{"formula": "Hf4Fe", "case": "(100)-cut slab, about 12 Å thick, with Sc for the outermost Hf", "xc": "PBEsol", "work function [eV]": 3.4}
{"formula": "Y5PtAu4(101) surface", "sg": "No. 123", "case": "6.9 Å film", "xc": "HSE06", "work function [eV]": 3.3}